Calculated properties

- LaIrO$_4$ (space group P2$_1$/c), (001) face, 11.1 Å slab: BLYP work function Φ 3.77 eV
- ScSnTe (space group P4/nmm), point defect In$_{\mathrm{Sc}}$, substituted fraction x = 1/8: LDA N(E) within ~0.4 eV of E$_F$ 0.557 states/eV per atom
- Hf$_2$Nb$_2$CN$_3$ (space group P2/m), (110) face, 13.3 Å slab: r²SCAN mean nearest-neighbour (NN) spacing 2.178 angstrom, distance between the top and bottom atomic planes of the slab 12.19 angstrom, min. internuclear distance 2.104 angstrom
- Ti$_3$Sn (space group I4/mmm), (100) face, 4.0 Å slab: optPBE-vdW N(E) within ~0.2 eV of E$_F$ 1.331 states/eV per atom
- KZn2BO3Br2 (space group R32), As_O, 1 of 12 replaced: HSE energy of substitution 5.96 eV
- Y$_3$Pd$_2$Al (space group P4/mmm), (101) face, 9.9 Å slab: v2-sregTM N(E) within ~0.2 eV of E$_F$ 0.528 states/eV per atom
- spinel CdIn2Se4 (space group Fd-3m), neutral Cd-on-In antisite, 28-atom cell, from the pure elements: GGA-PBEsol ΔE$_f$ 1.04 eV
- Ta$_2$CN (space group P$\bar{3}$m1): r²SCAN N(E) within ~0.4 eV of E$_F$ 0.419 states/eV per atom
- La2Ni2Ga (space group Cmmm): optB88-vdW (remark: doubtful: it includes the strain energy of another functional's geometry) E$_f$ -0.47 eV per atom
- In2GaAs3 (space group Cmc21), (100) surface, 8.2 Å film: HSE ionisation energy 5.46 eV
- MnHgC$_4$N$_4$Se$_4$ (space group I$\bar{4}$), point defect Si$_{\mathrm{C}}$, substituted fraction x = 1/8: N12 calculated largest gap near E$_F$ 0.615 eV, calculated electronic gap between occupied and empty levels 0.175 eV
- Y5Ag (space group P4/mmm), (110) surface, 10.0 Å film: HSEsol (remark: doubtful: it includes the strain energy of another functional's geometry) surface energy γ 0.98 J/m2